Ga4Cu3Zr2 (space group Cmce, orthorhombic)
functional: DFT (r2SCAN)
spectral extent of optical hyperbolicity: 0.00 eV
average interband ε₂ between 800 and 2500 nm: 43

AgCu3Zr8 (space group P4/mmm, tetragonal)
functional: DFT (r2SCAN)
spectral extent of optical hyperbolicity: 0.00 eV
average interband ε₂ between 800 and 2500 nm: 41

Sn2Cu5Mn (space group P4/mmm, tetragonal)
functional: DFT (r2SCAN)
spectral extent of optical hyperbolicity: 0.00 eV
average interband ε₂ between 800 and 2500 nm: 42

HgRu2Y3 (space group P4/mmm, tetragonal)
functional: DFT (r2SCAN)
spectral extent of optical hyperbolicity: 0.00 eV
average interband ε₂ between 800 and 2500 nm: 23

Fr4Pa3O10 (space group I4/mmm)
functional: DFT (r2SCAN)
spectral extent of optical hyperbolicity: 0.00 eV
average interband ε₂ between 800 and 2500 nm: 0.98

Al4Zr5 (space group P63/mcm, hexagonal)
functional: DFT (r2SCAN)
spectral extent of optical hyperbolicity: 0.00 eV
average interband ε₂ between 800 and 2500 nm: 35

LaPd4In2Ga (space group R-3m)
functional: DFT (r2SCAN)
spectral extent of optical hyperbolicity: 0.00 eV
average interband ε₂ between 800 and 2500 nm: 34

In3Au2Ag4 (space group P-1, triclinic)
functional: DFT (r2SCAN)
spectral extent of optical hyperbolicity: 0.00 eV
average interband ε₂ between 800 and 2500 nm: 43